Calculated properties

At the HSE06 on r²SCAN geometries level, an In atom (with a share of the trapped electrons; neighbours O at 2.18, 2.19, 2.19, 2.21 and 2.53 Å; nearest metal In at 2.86 Å; 3.7 Å from the defect) at interstitial H (charge -1; as a hydroxyl; nearest metals Ga at 2.5 Å, Ga at 2.6 Å, Ga at 2.8 Å, Ga at 3.0 Å and Ga at 3.2 Å) in amorphous In-Ga oxide (In:Ga = 1:5) (remark: such values missed their lab check, which had only other elements; a learned potential made the glass; metals trap two of the electrons, and in HSE06 such forms are almost never as stable as charge +1; includes a lasting rearrangement of the glass) shows a quadrupole coupling constant C_Q of ¹¹⁵In of 194 MHz and a η_Q of 0.55. At the DFT (r2SCAN) level, an In atom (bonded to 6 O; 3.19 Å from the defect) at an O vacancy holding one H (charge +1; as H on metal; the missing O was bonded to 1 Ga and 3 Zn; nearest metals Ga at 1.8 Å, Zn at 2.1 Å, Zn at 2.4 Å, Zn at 2.5 Å and In at 3.2 Å) in amorphous In-Ga-Zn oxide (In:Ga:Zn = 3:2:1) (remark: such values missed their lab check, which had only other elements; a learned potential made the glass) shows a quadrupole coupling constant C_Q of ¹¹⁵In of 258 MHz and a η_Q of 0.66.